Simulation summary

QSGW run on N3Cl (space group Cmc21), at 8 GPa finished: calculated minimum direct band gap = 5.552 eV
DFT-PBEsol run on monoclinic BaCa4O5 (space group C2/m, monoclinic) finished: mean atomic volume = 15.0 Å^3/atom